Formula & Symmetry & Functional & Strongest infrared line wavenumber [cm-1] & Integrated intensity of the strongest infrared absorption band [km/mol] & Total intensity of the IR-active modes [km/mol] & Wavenumber of the highest-lying longitudinal polar phonon [cm-1] \\
\hline
Na2KP3O9 & P-1 & r2SCAN & 1297 & 1134 & 6915 & 1352 \\
TiSrGeO5 & P2_1/c & r2SCAN & 266 & 1108 & 10313 & 873 \\